Measurements on unstrained As2Se3 (phase not stated) find a smallest direct gap of 2.0 eV (single crystal, 300 K, optical absorption). r2SCAN+D3(BJ) predicts that As2Se3 (C2/m) (ε_[010] = -1%, uniaxial) has a calculated smallest direct gap of 0.853 eV.
HSE06+D3(BJ) predicts that Bi3SbS4Br4 (P1) (+2.4% biaxial strain in the (100) plane) has a calculated smallest direct gap of 2.411 eV, an energy relative to the unstrained cell of 5.236 meV/atom and a mean in-plane stress, positive in tension of 1.263 GPa.